| compound | space group | case | observed | theory | remark | result |
|---|---|---|---|---|---|---|
| Zn2LaSbO6 | R-3, rhombohedral | - | - | MACE-MPA-0 (machine-learned potential) | - | c44 41.10 GPa; ν_H 0.339; polycrystalline longitudinal sound velocity 5.695 km/s; v_t (polycrystal) 2.809 km/s; Debye temperature from elastic constants 389.8 K |
| CoNiGeSi | Pmmm, orthorhombic | - | - | MACE-MPA-0 (machine-learned potential) | - | bulk modulus B_0 176 GPa |
| ordered Ta0.5Nb0.5N | Cm, monoclinic | [001] axis strained uniaxially by -1.2% | - | DFT (LDA) | - | density of states within about 0.4 eV of the Fermi energy 0.131 states/eV per atom; strain energy E_s 2.316 meV per atom; tension-positive uniaxial stress -5.379 GPa |
| ordered Ba0.5Ca0.5ZrO3 | P4/mmm, tetragonal | pressure: 12 GPa | - | DFT-PBE | - | theoretical minimum direct energy gap 3.569 eV |
| ZrGe3O8 | Pm | - | - | DFT-PBE | - | effective mass of electrons 0.57 mₑ |
| BaCd2P2 | P-3m1, trigonal | - | - | DFT-PBE | - | formation energy per atom -0.63 eV atom⁻¹ |
| Bi2TiAlO6 | Amm2, orthorhombic | - | - | DFT-PBE | - | density of states within about 0.2 eV of the Fermi energy 0.366 states/eV per atom; degree of spin polarisation around E_F 41.48 %; largest local spin magnetic moment μ_spin 0.314 μ_B |
| MnFe2PdNi2 | Cm | +2.4% biaxial strain in the (001) plane | - | DFT (LDA) | - | magnetic moment per atom 1.58 μB/atom |
| 2H-NbS2 | P63/mmc | at 2 GPa | NbS2 (2H, P63/mmc) at ambient pressure: band gap 0 eV (a metal, no gap) | rev-vdW-DF2 | - | theoretical band gap 0.00 eV |
| AlB5P6 | P-62m, hexagonal | - | - | GFN1-xTB (tight binding) | - | cell volume per atom 17.5 Å^3/atom |
| ZrPtSe4 | P2/c, monoclinic | - | - | PBE+D3(BJ) | - | a 5.924 Å; b 7.137 Å; unit cell dimension c 6.397 Å; density ρ 7.400 g cm⁻³; mean nearest-neighbour (NN) spacing 2.567 Å; interaxial angle β in the conventional cell 92.17 ° |
| GeBi3SbS7 | P3m1, trigonal | - | - | DFT-r2SCAN | doubtful | orientationally averaged effective hole mass (harmonic average) 0.435 mₑ |
| C15b HfNi5 | - | - | - | r2SCAN+rVV10 | - | cell volume per atom 11.9 Å^3/atom |
| MoRu | P-6m2, hexagonal | (0001) biaxial strain, ε = +1.6% | - | PET-MAD-S 1.6 (machine-learned potential) | - | lowest zone-center optical phonon frequency (negative if imaginary) 125.7 cm^-1 |
| ordered Ba0.5Sr0.5HfO3 | P4/mmm, tetragonal | [110] axis strained uniaxially by +1.2% | - | DFT-PBEsol | - | a 5.851 Å; unit cell dimension c 4.123 Å; density ρ 7.977 g cm⁻³; mean nearest-neighbour (NN) spacing 2.213 Å; smallest first-neighbour distance of strontium 2.768 Å; distance from Sr to its farthest first-shell neighbor 3.048 Å |
| ordered In0.5Al0.5P0.5Sb0.5 | P3m1, trigonal | -2.4% biaxial strain in (10-10), no Poisson relaxation | - | DFT (LDA) | - | theoretical band gap 0.00 eV |
| ordered Sn0.5Ge0.25Si0.25N | Pmc2_1, orthorhombic | - | - | DFT-PBEsol | - | cell volume per atom 13.2 Å^3/atom |
| VBrCl | Cm | -1% uniaxial strain along [100] | - | optB88-vdW | - | largest local spin magnetic moment μ_spin 2.714 μ_B |
| perovskite SrTaNO2 | - | (100) biaxial strain, ε = +3% | - | PET-OMat-S (machine-learned potential) | - | strain energy E_s 27.54 meV per atom; average in-plane stress (tensile positive) 10.49 GPa |
| rock-salt AgCl | Fm-3m, cubic | - | shear modulus 8.1 GPa (rocksalt), Young's modulus 20 GPa, C11 59.6 GPa (single crystal), C12 37.65 GPa (single crystal, 230 K), C44 6.2 GPa (295 K) | MS2 | - | polycrystalline shear modulus in the Voigt-Reuss-Hill approximation 6.81 GPa; VRH Young's modulus 19.53 GPa; c11 67.96 GPa; c12 40.61 GPa; c44 4.09 GPa |
| VCo2Pb | Fm-3m, cubic | - | - | DFT-r2SCAN | - | density of states within about 0.2 eV of the Fermi energy 0.802 states/eV per atom; average Fermi velocity 1.524 10⁵ m/s; degree of spin polarisation around E_F 99.39 %; largest local spin magnetic moment μ_spin 1.191 μ_B |
| HfWTi2Si4 | Pm | +0.8% uniaxial strain along [100] | - | DFT-PBEsol | - | cell volume per atom 15.0 Å^3/atom |
| PbSi3C2Ge2 | Cmm2, orthorhombic | pressure: 5 GPa | - | DFT-PBEsol | - | cell volume per atom 16.0 Å^3/atom |
| CoNb3S6 | P6_322, hexagonal | (0001) biaxial strain, ε = -3% | - | GFN1-xTB (tight binding) | - | density of states within about 0.4 eV of the Fermi energy 0.715 states/eV per atom; strain energy E_s 11.34 meV per atom; average in-plane stress (tensile positive) -4.475 GPa |
| ordered Sc0.75Ga0.25N | R-3m, rhombohedral | - | - | DFT (LDA) | - | orientationally averaged effective hole mass (harmonic average) 0.629 mₑ |
| CdCl2-type NiCl2 | R-3m, rhombohedral | (0001) biaxial strain, ε = -3% | - | DFT (LDA) | - | lowest zone-center optical phonon frequency (negative if imaginary) 187.5 cm^-1 |
| SrZrNi2Sb2 | R3m | - | - | MS2 | - | density of states within about 0.2 eV of the Fermi energy 0.212 states/eV per atom |
| Nb4VCr2N7 | C2/m, monoclinic | - | - | DFT-PBEsol | doubtful | formation energy per atom -0.98 eV atom⁻¹ |
| CdI2 | - | sheet, +3% biaxial strain in its plane | - | DFT-r2SCAN | - | lowest zone-center optical phonon frequency (negative if imaginary) 48.63 cm^-1 |
| VFe2Sn | I4/mmm | +1.5% biaxial strain in the (100) plane | - | DFT-PBE | - | magnetic moment per atom 0.00 μB/atom |
| Ca2TaSnO6 | P4/mmm | on the lattice of Sr2TaSnO6 | - | DFT-PBE | doubtful | density of states within about 0.2 eV of the Fermi energy 0.123 states/eV per atom |
| ordered Zr0.5Ti0.5WSi2 | Pmm2, orthorhombic | (100) biaxial strain, ε = -0.5% | - | DFT-r2SCAN | - | theoretical band gap 0.00 eV |